Calculated properties

With r²SCAN, we obtain for P replacing Ga (P_Ga) in β-gallium oxide [C2/m] (tetrahedral Ga site, charge +2) a displacement of P from the lattice site of 0.05 Å.
Calculations on a Li–H defect pair (Li_Ga–H_i) in wurtzite gallium nitride (net spin 2 μB at charge +1 and 1 μB at charge 0) with HSE06 yield a transition level above valence band (+1/0) of 0.09 eV and a transition level below conduction band (+1/0) of 3.13 eV.
Calculations on Ca2ZrO4 (Ruddlesden-Popper) ((001) film at 0% biaxial strain, space group Pbca) with r²SCAN+rVV10 (remark: not checked against measurements) yield an effective coordination number of Zr of 6, a largest displacement of Zr from its ideal site of 0.00 Å and a largest displacement of O from its ideal site of 0.64 Å.
With optB88-vdW//r²SCAN+rVV10, we obtain for the reaction [C2H3O2]* + AlMe2(OiPr) → Me* + [C2H3O2]AlMe(OiPr)* (AlMe2(OiPr) = isopropoxodimethylaluminium) at a full inhibitor layer of acetic acid (bound by AcOH → C2H3O2* + ½ H2; 7.6 per nm²) on bare Ru(0001) (1.57 nm² cell) (remark: not checked against measurements) a transition-state energy (relative to the separated reactants) of 0.80 eV, an activation barrier (from the adsorbed state) of 1.84 eV and a reaction energy (from the separated reactants to the adsorbed products) of -0.68 eV.
With rev-vdW-DF2//r²SCAN+rVV10, we obtain for AlMe2Cl adsorbed on bare Si0.5Ge0.5(100), with buckled dimers (p(2×2)) (coverage 0.82 per nm², intact) (remark: the same calculation in r2SCAN+rVV10 missed its lab check; one random arrangement of the alloy; counts from the monomer, though the vapour can be largely dimers; at best metastable, as a reacted form is lower in r2SCAN+rVV10) an adsorption energy (negative if bound) of -1.58 eV.
With LAK on r²SCAN geometries, we obtain for an O atom (bonded to 3 In; 2.61 Å from the defect) at an O vacancy holding two H (charge +2; as one H on metal and a hydroxyl; the missing O was bonded to 3 In; nearest metals In at 2.0 Å, In at 2.2 Å, In at 2.2 Å, Ga at 3.0 Å and Zn at 3.1 Å) in amorphous In-Ga-Zn oxide (In:Ga:Zn = 4:2:3) (remark: such values missed their lab check; a learned potential made the glass) a quadrupole coupling C_Q of ¹⁷O of 5.29 MHz.
Calculations on a 4-atom W cluster on Si(111), with one CH3 on each top Si atom (lowest form found, unreacted with the surface) with r²SCAN+rVV10 (remark: this method missed its lab check; rests on an intact structure that is metastable against reacting with the surface; the program warned about an electronic state) yield a binding energy per atom against isolated adatoms (positive if bound) of 3.31 eV, an energy per atom relative to the bulk metal of 4.78 eV, a binding energy per atom against free atoms (positive if bound) of 3.58 eV and an energy to split into adsorbed clusters of 2 and 2 atoms of 5.64 eV.
Calculations on the reaction Zn-O + H2O → Zn-OH + H-O of one molecule with one Zn-O bond in amorphous phase of InGaZnO4 (at one 1.89 Å bond picked as typical, with the attacked Zn bonded to 4 O, and the leaving O to 2 Ga and 1 Zn at angles of 114° and 128° to the bond) with r²SCAN on r²SCAN+rVV10 geometries (remark: not checked against measurements; a learned potential made the glass; other bonds change too; the search is unsure in glasses with a metal) yield an energy of the molecule beside the bond before it reacts (relative to the free gas and the empty glass) of 0.11 eV.
Calculations on anatase TiO2 with 2 In for Ti and 1 O vacancy in 16 formula units (lowest arrangement found, stress-free, space group Pm, the ideal anatase cell's axes a ≤ b) with LDA (remark: not checked against measurements) yield a lattice constant a of 3.744 Å, a lattice constant b of 3.748 Å, a lattice constant c of 9.791 Å, a volume per formula unit of 34.34 Å³ and a largest deviation of a cell angle from 90° of 0.2 degrees.
Calculations on bulk SiGe (F-43m) in which 3.12% of the germanium sites are occupied by thallium (impurity density 7.3×10²⁰ cm⁻³) (ordered alloy, periodic array of neutral dopants, at the undoped r2SCAN lattice, no spin-orbit coupling) with LAK on r²SCAN geometries (remark: not checked against measurements) yield a band velocity relative to the undoped band's (corrected for the array's band folding, at the Fermi surface) of 0.97, a spectral weight kept by the unfolded band (at the Fermi surface) of 73 %, a share of the band on Tl (at the Fermi surface) of 9.5 % and a share of the band on the replaced atom before doping (at the Fermi surface) of 1.8 %.
With r²SCAN+rVV10, we obtain for SiCl4 adsorbed on bare Al(111) (coverage 0.91 per nm², intact) (remark: at best metastable, as a reacted form is lower in r2SCAN+rVV10) a deformation energy of the surface of 0.00 eV, a deformation energy of the adsorbate of 0.00 eV, an interaction energy of the deformed adsorbate and surface of -0.36 eV, a nonlocal dispersion term of the adsorption energy of -0.25 eV, a zero-point energy change on adsorption of 0.00 eV and a highest harmonic wavenumber of the adsorbate of 615 cm-1.
With r²SCAN+rVV10//rev-vdW-DF2, we obtain for the reaction MoF6(g) + (CH3)2NNH2(g) → Mo(s) + 2 HCN(g) + 6 HF(g) (remark: this method missed its lab check, putting depositions too far uphill) an electronic reaction energy of 4.96 eV, a reaction free energy with each gas at 1 bar (200 °C) of 0.36 eV, a reaction free energy with each gas at 1 bar (300 °C) of -0.51 eV and a reaction free energy with each gas at 1 bar (400 °C) of -1.39 eV.